reaction Ru(dmpd)2* → Ru(dmpd)* + dmpd* on Ru(0001) precovered with 5.0 H per nm², 1.59 nm² cell, dmpd: 2,4-dimethylpentadienyl by harmonic transition-state theory on r²SCAN+rVV10//rev-vdW-DF2 (remark: the same calculation in rev-vdW-DF2 missed its lab check on clean surfaces' barriers; the barrier may be far too high, as the path may not begin at the reactant's lowest pose; the search may have missed a lower arrangement of the layer; any barrier to entering the layer is left out; DFT didn't follow the whole path; the saddle is mainly another motion than the bond's breaking; may be too fast, as any rise to the separated fragments isn't counted) => log10 of the reactive sticking coefficient at 300 °C, neglecting site blocking by the layer 0.0
reaction Mo(acac)3* → Mo(acac)2* + acac* on Mo(110) predosed with 4.6 CH3 per nm², 1.75 nm² cell, acac: acetylacetonate by harmonic transition-state theory on rev-vdW-DF2 (remark: this method missed its lab check on clean surfaces' barriers; any barrier to entering the layer is left out; may be too fast, as any rise to the separated fragments isn't counted) => log10 of the reactive sticking coefficient at 300 °C, neglecting site blocking by the layer 0.0